Calculations on the gas-phase ligand exchange Pt(acac)2 + Al(CH3)2Cl → Pt(acac)Cl + Al(acac)(CH3)2 (acac: acetylacetonate) with PBE0-D3(BJ)//ωB97X-D3(BJ) (remark: not checked against measurements) yield a ΔrH(298 K) of 22.1 kJ/mol. Calculations on the band of the O-H stretch of weakly hydrogen-bonded OH bonded to Si (the higher in wavenumber of 2 such; one mode per cell) at the reacting site before the step O-SiMe3* + AlMe2(OiPr) → O-AlMe(OiPr)* + SiMe4 (earlier: SiMe3(NMe2) binds at O-H and loses NMe2 as HNMe2) on alpha-cristobalite SiO2 (101) surface carrying 4.9 × 10¹⁴ single silanols/cm² (simulation cell of 1.6 nm²) with r2SCAN+rVV10 (remark: such values missed their lab check in r2SCAN+rVV10) yield a harmonic wavenumber of 3760 cm^-1 and a harmonic wavenumber after deuteration (H → D) of 2739 cm^-1. With DFT (r2SCAN), we obtain for an O atom (bonded to 3 Ga; 3.19 Å from the defect) at an O vacancy (charge +2; the missing O was bonded to 3 Ga; nearest metals Ga at 1.9 Å, Ga at 1.9 Å, Ga at 2.0 Å, Ga at 3.5 Å and Ga at 3.6 Å) in amorphous In-Ga oxide (In:Ga = 1:5) (remark: such values missed their lab check; a learned potential made the glass) a ¹⁷O C_Q of 6.75 MHz and an electric-field-gradient (EFG) asymmetry η of 0.32. With DFT (r2SCAN), we obtain for a hydroxyl's O at interstitial H (charge -1; with two electrons trapped on metals) in amorphous In-Zn-O with In:Zn = 1:3 (remark: such values missed their lab check; a learned potential made the glass; most sites may ionize in a larger cell; most sites include a lasting rearrangement of the glass; most sites are probably less stable than at charge +1) a mean ¹⁷O abs(C_Q), 7 sites bonded to 3 Zn of 5.13 MHz. Calculations on Cu at the coincidence interface of Rh(111) with two sheets of graphene (1 solute atom/0.81 nm², supercell matching 13:16 surface cells, rotation θ = 13.9°, ε(graphene) = -1.6%, -1.6%) with r2SCAN+rVV10 (remark: not checked against measurements; an idealized interface, with no sites tried inside the graphene) yield an impurity segregation energy from substitutional solution in bulk rhodium, energetically most favourable site (negative if bound) of -0.37 eV. Calculations on Al on Hf's site next to N on O's site in HfZrO4 (space group Pc) (polar orthorhombic phase, Hf and Zr in alternate (001) planes, charge +1, spin 1/2, on the O site with 2 Hf and 1 Zr at a mean 2.11 Å, about C1 symmetry) with PBEsol on HSE06 geometries yield a total net spin on aluminum atoms of 0.00 electrons, a total net spin on hafnium atoms of 0.01 electrons, a total net spin on nitrogen atoms of 0.75 electrons, a total net spin on oxygen atoms of 0.24 electrons and a total net spin on zirconium atoms of 0.01 electrons. With LAK on r2SCAN geometries, we obtain for an O atom (bonded to 1 Ga and 3 Zn; 3.35 Å from the defect) at interstitial H (charge -1; as H on metal; nearest metals Ga at 1.6 Å, Zn at 2.5 Å, Zn at 3.0 Å, Zn at 3.1 Å and Zn at 3.2 Å) in amorphous Ga-Zn oxide (Ga:Zn = 2:1) (remark: such values missed their lab check; a learned potential made the glass; usually not the lowest form at this charge) a ¹⁷O C_Q of 2.32 MHz. With DFT (PBEsol), we obtain for the band of the C-C stretch of CH3 bonded to C (mixed with the rock of CH3 bonded to C; skeletal bend at S bonded to C and two Hf; the higher in wavenumber of 2 such; one mode per cell) at the reacting site after the step OH* + EtSH → SEt* + H2O on (-111) facet of monoclinic HfO2 hydroxylated to 2.3 terminal and 2.3 bridging OH sites per nm² (simulation cell of 1.3 nm²) (remark: such values missed their lab check in r2SCAN+rVV10; the product may have lower forms) a harmonic wavenumber of 1048 cm^-1. Calculations on RuCl4 on CH3-precovered Ru(0001) (5.9 CH3/nm²) (A = 1.02 nm²) with rev-vdW-DF2 (remark: this method missed its lab check on clean surfaces) yield an adsorption energy E_ads (negative = bound) of -4.29 eV. With DFT (r2SCAN), we obtain for an In atom (bonded to 5 O; 2.80 Å from the defect) at an O vacancy (charge +2; the missing O was bonded to 3 In and 1 Ga; nearest metals In at 2.0 Å, In at 2.2 Å, Ga at 2.4 Å, In at 2.8 Å and Zn at 3.6 Å) in reduced-density amorphous InGaZnO4 (ρ = 4.75 g cm⁻³) (remark: such values missed their lab check, which had only other elements; a learned potential made the glass; includes a lasting rearrangement of the glass) a nuclear quadrupole interaction constant C_Q(¹¹⁵In) of 156 MHz and an electric-field-gradient (EFG) asymmetry η of 0.41. With DFT (r2SCAN), we obtain for a nearest-neighbor Si(C)–V(C) pair in 4H-silicon carbide (C(k) and C(k) sites, total magnetization 0 μ_B (q = +2) and 1 μ_B (q = +1)) (remark: such values missed their lab check) an energy released on relaxing charge state +2 from the equilibrium geometry of charge state +1 to its own of 0.46 eV, a S (q = +2, from the q = +1 geometry) of 12, an effective vibrational energy ħΩ of the charge +2 state along the +2/+1 configuration coordinate of 34 meV, an energy released on relaxing charge state +1 from the equilibrium geometry of charge state +2 to its own of 0.49 eV, a S (q = +1, from the q = +2 geometry) of 12 and an effective vibrational energy ħΩ of the charge +1 state along the +2/+1 configuration coordinate of 35 meV. Calculations on the reaction Zr(NMe2)4 → Zr(NMe2)3* + NMe2* (dissociative adsorption) on bare monoclinic ZrO2(-111) (1.33 nm² cell) with r2SCAN+rVV10 (remark: other bonds change too) yield a post-reaction bond distance R(Zr-O) of the newly formed bond of 2.15 angstrom and a post-reaction bond distance R(N-Zr) of the newly formed bond of 2.09 angstrom. Calculations on the gas-phase reaction GeH3OCH3 + CH3OH → GeH2(OCH3)2 + H2 with PW6B95-D3(BJ)//ωB97X-D3(BJ) (remark: the same calculation in ωB97M-V missed its lab check on activation energies) yield an enthalpy of activation at 298 K (singlet pathway, from separated reactants) of 138.3 kJ/mol. Calculations on a Cl atom (bonded to W; Cl-W 2.31 Å) of intact adsorbed WCl6 on clean Ir(111) (surface coverage 0.98 nm⁻²) with r2SCAN on r2SCAN+rVV10 geometries (remark: at best metastable, as a reacted form is lower) yield a Bader effective charge of chlorine in the ground state of -0.45 e, a Bader charge of Cl with the core hole (hole charge included) of 0.05 e and a screening electrons gained by the adsorbate with the core hole (Bader count, which overstates charge transfer) of 0.74. Calculations on an O vacancy holding one H in amorphous In-Sn oxide (In:Sn = 5:1) (Fermi level at the conduction band minimum, against ½O2 and ½H2) with DFT (r2SCAN) (remark: a learned potential made the glass; not checked against measurements) yield a standard deviation of the formation energy over sites, charge state +1 of 0.46 eV. Calculations on *AlI2 → *AlI + *I on NiAl(100) (Al-terminated) with rev-vdW-DF2 yield an aluminum-iodine distance in the activated complex (bond being broken) of 2.92 angstrom, an imaginary frequency of the transition state (magnitude, rigid slab) of 9 cm^-1, a net charge on the adsorbate at the saddle point (Bader partitioning) of -0.86 e and a ZPE difference between transition state and initial state of 0.01 eV.